Computed values

With transition-state theory on optB88-vdW//r²SCAN+rVV10, we obtain for the reaction [C4H10O3Si]H* + HfCl4 → [C4H10O3Si]HfCl3* + HCl at a full inhibitor layer of butyltrihydroxysilane (bound by Si(nBu)(OH)3 → SiC4H11O3* + ½ H2; 5.4 per nm²), less one molecule per cell, on clean (110) facet of W (lateral cell area 1.48 nm², under 10 Pa of gas) (remark: not checked against measurements; from a constrained structure, not a true saddle; the reference layer relaxed to a lower form; the separated products may be too high; with estimated vibrations) a log10 of the site-normalised net rate (s⁻¹) at 150 °C, parallel reactions not considered of -3.2, a log10 of the site-normalised net rate (s⁻¹) at 250 °C, parallel reactions not considered of -2.8 and a log10 of the site-normalised net rate (s⁻¹) at 350 °C, parallel reactions not considered of -2.6.